Calculated properties

formula, system, theory, remark, log10(kf/s⁻¹) with zero-point energy correction at 125 °C, log10(kf/s⁻¹) with zero-point energy correction at 400 °C, "log10 of the backward rate constant in s⁻¹, including ZPE correction, at 125 °C", "log10 of the backward rate constant in s⁻¹, including ZPE correction, at 400 °C"
Si dangling bond back-bonded to three O atoms near the interface of SiO2 on the polar (0001) and (000-1) faces of 4H-SiC, "4.6 Å into the amorphous SiO2 from interface 1, the Si face, (0001), of 4H-SiC against SiO2, total charge 0, reaction: Si-H + H2O → Si-OH + H2", HSE06 + transition-state theory with a kT/h prefactor, one path at one site in one model; not checked against measurements, -8.7, 0.4, -20.1, -6.4
oxygen vacancy (V_O) in the vicinity of the Si4O5N2/Si(001) interface, "0.8 Å into the amorphous Si4O5N2 from interface 1, total charge +1, reaction: among the atoms of Si-H-Si, a step that breaks Si-H and forms N-H", r2SCAN + transition-state theory with a kT/h prefactor, one path at one site in one model; a more direct path may be much lower; not checked against measurements, -24.0, -8.7, -4.8, 2.7